Calculations on the aluminum–oxygen complex (Al_Ga–O_i) in InGaZnO4 [P2/m, no. 10] (Ga and Zn ordered in rows, charge 0, on the O site with 1 Ga at 1.94 Å and 3 In at 2.21 to 2.23 Å, atom: O with 1 O at 1.45 Å, 1 Al at 1.83 Å and 1 In at 2.19 Å, part of the defect) with r²SCAN yield a QTAIM atomic charge of O in the ground state of -0.80 e.
With r²SCAN, we obtain for a phosphorus atom occupying a hafnium lattice site in monoclinic HfO2 [P21/c, no. 14] (charge +1, atom: O with 1 P at 1.54 Å and 2 Hf at 2.59 to 2.71 Å, 1.5 Å from the defect) a QTAIM atomic charge of O in the ground state of -1.49 e and a shift in the QTAIM atomic charge of O from its value in the defect-free crystal of -0.14 e.
Calculations on a surface O atom (bonded to 2 Si; 2.7 Å below the surface's top heavy atom; one of 4 alike) of α-cristobalite SiO2(101) with 2.4 OSiMe3 and 2.4 OH per nm² with r2SCAN on r2SCAN+rVV10 geometries (remark: one of several forms of this termination) yield a Q_Bader of O (ground state) of -1.63 e, an atoms-in-molecules (AIM) charge on O with the core vacancy present and its charge counted of -0.91 e and a max–min spread in initial-state O 1s chemical shifts among like atoms of 0.19 eV.
Calculations on the aluminum–vacancy complex (Al_Ge–V_O) in rutile GeO2 (in the q = -1 charge state) with r²SCAN (remark: the vacancy's electrons may be shared out unevenly) yield an O Bader charge (one atom, 3.6 Å from the defect center) of -1.28 e.
Calculations on an O atom (bonded to 2 Al at 1.75 to 1.79 Å and 1 Mo at 2.15 Å; 2.2 Å into the amorphous Al2O3 from the electrode's outer plane) in a stack of amorphous Al2O3 between Mo(110) electrodes with 6.2 more O per nm² with r²SCAN (remark: one small model of the interface; the stack has a lower, rebuilt form) yield a topological (Bader) charge of O in the ground state of -1.60 e and a core-hole-induced increase in on-site electron occupation for bands within about 1 eV of EF of -0.02.
With r2SCAN on r2SCAN+rVV10 geometries, we obtain for a surface O atom (bonded to 3 Al, and to Mo of the adsorbate; 0.2 Å below the adsorbate-free surface's top heavy atom) beside the adsorbed product of the step MoF6 → MoF5* + F* on clean α-Al2O3(0001) (coverage 0.73 × 10¹⁴ cm⁻²) (remark: the product may have lower forms) a Q_Bader of O (ground state) of -1.43 e.
With r²SCAN, we obtain for an additional O atom in a-Ru50Ta50 (in one cell, at the most stable site, with nearby atoms Ta 2.07, Ta 2.11, Ta 2.12, Ta 2.27, Ta 2.29 Å away) (remark: a learned potential made the glass) a net Bader charge of the oxygen atom of -1.38 e, an O partial volume (approx.) of 7.2 Å³ and a largest single-atom displacement in the host matrix (species: Ta) of 0.41 angstrom.
With r²SCAN, we obtain for an additional O atom in a-TaC (strongest binding site in one cell, Ta neighbor distances 1.98/2.12/2.25 Å) (remark: a most stable site has a host atom moved to another place, and a lower one may have been missed; a learned potential made the glass) a net Bader charge of the oxygen atom of -1.33 e, an O partial volume (approx.) of 4.3 Å³ and a largest single-atom displacement in the host matrix (species: C) of 2.70 angstrom.
Calculations on an O atom (in C8H10O2Ru; bonded to C, and to Ti of the surface; O-C 1.20 Å, O-surface Ti 2.22 Å) of the adsorbed product of the step Ru(dmbd)(CO)3 → Ru(dmbd)(CO)2* + CO* (dmbd = 2,3-dimethylbutadiene) on bare TiN(100) (coverage 0.86 per nm²) with r2SCAN on r2SCAN+rVV10 geometries (remark: the product may have lower forms) yield a Q_Bader of O (ground state) of -1.27 e, an atoms-in-molecules (AIM) charge on O with the core vacancy present and its charge counted of -0.79 e and a ΔN_Bader of the adsorbate (core-hole state minus ground state, overestimates charge transfer) of 0.60.
Calculations on a surface O atom (bonded to H and 2 Ga; 0.1 Å below the adsorbate-free surface's top heavy atom) beside reacted acetic acid (split into C2H3O2 (on Ga) and H (on O)) on pristine β-Ga2O3(010) (coverage 0.73 × 10¹⁴ cm⁻²) with r2SCAN on r2SCAN+rVV10 geometries (remark: the surface is metastable, as it has a lower form; other products may be lower) yield a Q_Bader of O (ground state) of -1.32 e and an atoms-in-molecules (AIM) charge on O with the core vacancy present and its charge counted of -0.86 e.
Calculations on an O atom (bonded to H and C; donating an H bond to O) of intact adsorbed tBuCOOH on O(2×2)/Ru(0001) surface with hcp-site O at 1/4 ML coverage (coverage 0.99 × 10¹⁴ cm⁻²) with r2SCAN on r2SCAN+rVV10 geometries yield a Q_Bader of O (ground state) of -1.26 e, an atoms-in-molecules (AIM) charge on O with the core vacancy present and its charge counted of -0.77 e and a ΔN_Bader of the adsorbate (core-hole state minus ground state, overestimates charge transfer) of 0.47.
With r²SCAN, we obtain for O_i migration in Ir [Fm-3m, no. 225] (at the top of the highest barrier on the 3D diffusion pathway, 6 Ir neighboring O) an O Bader charge of -0.89 e and an oxygen atomic volume V from Bader partitioning of 6.8 Å³.
Calculations on the silicon–silicon complex (Si_Hf–Si_Hf) in HfZrO4 [Pc, no. 7] (0 charge state, polar o-phase, Hf and Zr ordered on alternate (001) planes) with r²SCAN yield an O Bader charge (one atom, 1.1 Å from the defect center) of -1.43 e, an O Bader charge (one atom, 1.7 Å from the defect center) of -1.43 e, an O Bader charge (one atom, 2.1 Å from the defect center) of -1.45 e, an O Bader charge (one atom, 2.4 Å from the defect center) of -1.40 e, an O Bader charge (mean of 3 atoms, 2.7 Å from defect centre) of -1.47 e and an O Bader charge (one atom, 2.9 Å from the defect center) of -1.32 e.
Calculations on F on O's site next to interstitial H in wurtzite BeO [P63mc] (charge 0) with r²SCAN yield an O Bader charge (mean of 2 atoms, 3.0 Å from defect centre) of -1.72 e, an O Bader charge (one atom, 3.2 Å from the defect center) of -1.71 e, an O Bader charge (one atom, 3.5 Å from the defect center) of -1.72 e, a Be Bader charge (mean of 2 atoms, 3.7 Å from defect centre) of 1.72 e and a Be Bader charge (mean of 2 atoms, 4.0 Å from defect centre) of 1.72 e.
Calculations on a surface O atom (bonded to H and 2 Zn; donating an H bond to O; 0.1 Å above the adsorbate-free surface's top heavy atom) beside intact adsorbed MeOH on (0001)-oriented wurtzite-phase ZnO, surface-hydroxylated to 5.6 bridging OH groups/nm² (coverage 0.92 × 10¹⁴ cm⁻²) with r2SCAN on r2SCAN+rVV10 geometries (remark: the slab has an unscreened polarization field; a bond of the surface opens) yield a Q_Bader of O (ground state) of -1.28 e and an atoms-in-molecules (AIM) charge on O with the core vacancy present and its charge counted of -0.85 e.
Calculations on an O atom (bonded to C, and to Mo of the surface) of intact adsorbed CoCp(CO)2 on Mo(110)-(2×1) with 0.5 ML of O in threefold hollow sites (coverage 0.89 × 10¹⁴ cm⁻²) with r2SCAN on r2SCAN+rVV10 geometries yield a Q_Bader of O (ground state) of -1.16 e, an atoms-in-molecules (AIM) charge on O with the core vacancy present and its charge counted of -0.78 e and a ΔN_Bader of the adsorbate (core-hole state minus ground state, overestimates charge transfer) of 0.85.
Calculations on Al on Sc's site in cubic Sc2O3 [Ia-3] (charge 0, on the Sc site with 6 O at 2.12 Å) with r²SCAN yield an O Bader charge (mean of 6 atoms, 2.0 Å from defect centre) of -1.46 e, a Sc Bader charge (mean of 6 atoms, 3.2 Å from defect centre) of 2.07 e, a Sc Bader charge (mean of 3 atoms, 3.7 Å from defect centre) of 2.07 e and a Sc Bader charge (mean of 2 atoms, 4.9 Å from defect centre) of 2.08 e.
Calculations on interstitial H in MgO [Fm-3m] (charge -1, atom: O with 6 Mg at 1.97 to 2.24 Å, 2.1 Å from the defect) with r²SCAN yield a QTAIM atomic charge of O in the ground state of -1.66 e and a shift in the QTAIM atomic charge of O from its value in the defect-free crystal of 0.01 e.
Calculations on O_i migration in TiAl [P4/mmm, no. 123] (highest-energy transition state of (001) in-plane migration, O with 4 Al and 2 Ti neighbors) with r²SCAN (remark: run without spin, though r2SCAN would give the crystal moments) yield an O Bader charge of -1.82 e and an oxygen atomic volume V from Bader partitioning of 11.4 Å³.